Computed values

| Crystal | System | Functional | Remark | Initial-state Ge 2p BE shift vs. pristine bulk (one atom, 2.4 Å from defect center) [eV] | Initial-state Ge 2p BE shift vs. pristine bulk (one atom, 2.7 Å from defect center) [eV] | Ge 2p core-electron binding energy shift ΔCEBE referenced to defect-free bulk (initial-state model, mean of 2 atoms at a distance of 2.9 Å from the defect centre) [eV] | Ge 2p core-electron binding energy shift ΔCEBE referenced to defect-free bulk (initial-state model, mean of 2 atoms at a distance of 3.7 Å from the defect centre) [eV] | Initial-state Ge 2p BE shift vs. pristine bulk (one atom, 3.8 Å from defect center) [eV] | Ge 2p core-electron binding energy shift ΔCEBE referenced to defect-free bulk (initial-state model, mean of 2 atoms at a distance of 3.9 Å from the defect centre) [eV] |
|---|---|---|---|---|---|---|---|---|---|
| diamond-cubic Ge | (In_Ge–H_i) defect complex, at the measured lattice, charge 0 | DFT (r2SCAN) | such values missed their lab check; one k-point can split like atoms by about 0.3 eV | 0.02 | -0.39 | -0.39 | 0.03 | 0.11 | -0.02 |